Calculated properties

Crystal	Space group	Functional	Work function φ [eV]
(100) Ca₃Bi₂O surface	Pbam	DFT-r2SCAN	2.98